Calculations on Ca3Zn6As3Bi2P (P31m, #157) with optB88-vdW (remark: doubtful: it includes the strain energy of another functional's geometry) yield an E_mix (ref. CaZn2AsBi and CaZn2AsP, both P3m1) of 5.180 meV per atom.